Calculated properties

LAK gives La2AuCuGe2 [P-6m2] a volume per atom of 24.1 Å3/atom.

DFT (PBEsol) gives InAl4As3Bi2 [Imm2] a volume per atom of 27.3 Å3/atom.